Calculations on the Fe–Ge complex (Fe_Ga–Ge_Ga) in wurtzite gallium nitride (charge +1, spin 5/2, about Cs symmetry, nucleus: Ga with 4 N at 1.93 to 1.99 Å, 3.18 Å from the atom with the most spin, mean of 2 alike) with HSE06 (remark: the isotropic part lacks core polarization) yield a principal ⁶⁹Ga hyperfine value (smallest in size) of 5.43 MHz, a principal ⁶⁹Ga hyperfine value (middle in size) of 6.20 MHz and a principal ⁶⁹Ga hyperfine value (largest in size) of 8.95 MHz.